Simulation summary

Compound	Space group	System	Method	Remark	Result	experimental value
MnGaGe	P4/nmm, No. 129	(100) surface plane, 3.9 Å slab	DFT (PBE)	-	nearest-neighbor distance averaged over all atoms 2.520 Å; separation of the film's two opposite outermost atomic planes 2.685 Å; closest atom–atom distance 2.504 Å	-
wurtzite copper monochloride	-	(10-10) surface plane, 10.0 Å slab	DFT (PBEsol)	doubtful: it includes the strain energy of another functional's geometry	surface formation energy -0.09 J/m2	-
SnGeTi2O8	P3, No. 143	-	GW (G₀W₀@PBE)	-	theoretical E_gap 5.99 eV	-
HfTaTe4	P2/m, No. 10	Bi-on-Te substitution (next to 2 Hf and 1 Ta), 1/16 substitution	PET-OMAD-S (machine-learned potential)	doubtful: it includes the strain energy of another functional's geometry	substitution energy E_sub 1.35 eV	-
YCN	C2/m, No. 12	(010) surface plane, 7.4 Å slab	r2SCAN meta-GGA	-	VBM depth below vacuum 2.93 eV	-
As2Se3 (arsenic(III) selenide)	C2/m, No. 12	-	DFT (PBE)	doubtful: it includes the strain energy of another functional's geometry	formation energy -0.10 eV per atom	As2Se3 (phase not stated): formation enthalpy = -102.6 kJ/mol
Sn3Ge2Si	P3m1, No. 156	(11-20) surface plane, H-terminated 6.4 Å slab	DFT (PBE)	-	theoretical min. direct gap 1.227 eV	-
CuPt-ordered InAlP2	-	(11-20) surface plane, 6.1 Å slab	DFT (PBEsol)	doubtful: it includes the strain energy of another functional's geometry	surface formation energy 0.85 J/m2	-
w-boron nitride	P6_3mc, No. 186	(11-20) surface plane, 10.2 Å slab	SevenNet-0 (machine-learned potential)	-	surface formation energy 2.41 J/m2	-
AgCdSb	F-43m, No. 216	S-on-Sb substitution, 1/8 substitution	DFT (PBEsol)	-	D(E) averaged from about 0.4 eV below to about 0.4 eV above EF 0.326 states/eV per atom	-
Li4PH	I4_1/a, No. 88	(001) surface plane, 6.0 Å slab	HSE06@PBE	-	CBM depth below vacuum 1.56 eV	-
In2Ga6TeSe7	P3m1, No. 156	-	MACE-MPA-0+D3(BJ) (machine-learned potential)	-	GH 18.36 GPa; polycrystalline Young's modulus (Hill) 45.96 GPa; stiffness matrix element C11 76.28 GPa; stiffness matrix element C12 24.42 GPa; stiffness matrix element C13 11.55 GPa; stiffness matrix element C33 44.01 GPa	-
CoCu5	R-3m, No. 166	neutral Cu on the Co site, simulation box of 24 atoms	DFT (PBEsol)	-	D(E) averaged from about 0.4 eV below to about 0.4 eV above EF 0.682 states/eV per atom; degree of spin polarisation around EF -50.42 %; total magnetization of the cell 4.601 μ_B; highest spin magnetic moment among all atomic sites 1.406 μ_B	-
Zn2Ti3O8	R-3m, No. 166	(0001) surface plane, 9.4 Å slab	rigid-ion Morse (force field)	-	surface formation energy 0.69 J/m2	-
zinc-blende indium monoantimonide	-	Cd-on-In substitution, 1/16 substitution	PBE+D3(BJ)	-	theoretical ε(lowest unoccupied) − ε(highest occupied) 0.000 eV	-
Ba2OTe	C2/m, No. 12	neutral Te vacancy, +0.75% biaxial strain in the (11-20) plane of the ordered structure, 36-atom supercell	DFT (PBE)	-	mean outward relaxation of the nearest neighbours around the defect 0.008 Å; greatest distance moved by any host atom 0.181 Å	-